Calculated properties

At the r²SCAN level, an In atom (bonded to 6 O at 2.10 to 2.57 Å) in InGaZnO₄ (amorphous, quench rate = 270 K/ps) (defect-free, melt-quenched sample 6) (remark: such values missed their lab check, which had only other elements; a learned potential made the glass) shows a quadrupole coupling C_Q of ¹¹⁵In of 154 MHz and a field-gradient asymmetry η of 0.86.